{"compound": "bond-breaking attack by aqueous HF, with H3O⁺ present, on the Al–O bond of the Al-silicate model cluster Al(OH)2(H2O)–OSi(OH)3", "system": "3 further explicit waters, etchant at 1 mol/L, its parts already together, a path on which the metal first binds the new group", "method": "ωB97M-V/C-PCM//B3LYP-D4", "remark": "this method missed its lab check; includes the metal's uptake of water; the metal may hold too few waters; forms with a further bridge, which can be much lower, were left out", "G_rel of the product complex (25 °C, reference: infinitely separated reactants) [kJ mol⁻¹]": -38.7}